Calculated properties

We ran DFT-r2SCAN on V3Mo6Cr2 (space group C2/m, no. 12) and found that its mean Bader atomic volume of vanadium is 11.2 Å³, its mean Bader atomic volume of molybdenum is 16.6 Å³ and its mean Bader atomic volume of chromium is 13.1 Å³.